DFT results

| formula | symmetry | system | method | remark | result |
|---|---|---|---|---|---|
| SnSi3CGe3 | Pm | Bi substituting for Ge (site 3 of 6), 1 in 12 | BEEF-vdW | doubtful: it includes the strain energy of another functional's geometry | energy of substitution 1.5 eV |
| rhombohedral Te₆Ti₃V | R-3 | neutral antisite vanadium on the Ti sublattice (6-fold site), pure-element reservoirs, 30-atom supercell | GGA-PBEsol | - | formation energy 1.1 eV |
| orthorhombic Al₂CuIr | Cmme | substitutional Ge on the Al site (GeAl) (14-fold site), 1 in every 24 substituted | SOGGA11 | - | DOS within ~0.4 eV of EF 0.147 states/eV per atom |
| rhombohedral CuPd₁₂Sn₆ | R-3 | neutral missing Sn atom (VSn), pure-element reservoirs, 38-atom supercell | HSE | doubtful: it includes the strain energy of another functional's geometry | formation energy 2.6 eV |
| monoclinic CdIn₃Mg₂Sc₆ | C2/m | - | LDA | - | computed energy band gap 0.0 eV |
| trigonal BaCa₂P₂ | P-3m1 | - | HSEsol | - | computed width of the largest electronic gap close to EF 2.138 eV; computed energy separation between the highest filled and lowest empty states 2.138 eV |
| tetragonal CrO₅P | P4/n | 2D form, 1-layer slab | r²SCAN+rVV10 | - | EA 5.6 eV |
| monoclinic AsGa₃In₄P₆ | Cm | neutral antisite Ga on the In sublattice (GaIn) (site 4 of 4), cell size N_atoms = 42 | HSE | - | computed width of the largest electronic gap close to EF 1.039 eV; computed energy separation between the highest filled and lowest empty states 1.039 eV |
| tetragonal CuHf₄Pd(110) surface | P4/mmm | film thickness 9.0 Å | HSE | doubtful: it includes the strain energy of another functional's geometry | specific surface energy 1.9 J m-2 |
| Cu2InAlO4 | Pmma | neutral Al vacancy, 32-atom cell, from the pure elements | AM05 | doubtful: it includes the strain energy of another functional's geometry | formation energy 9.7 eV |
| TaNbC2 | R-3m | - | WC | - | DOS within ~0.4 eV of EF 0.352 states/eV per atom |
| TaWSSe3 | Cm | P substituting for Se (site 1 of 6), 1 in 12 | r²SCAN+D3(BJ) | - | DOS within ~0.4 eV of EF 0.321 states/eV per atom |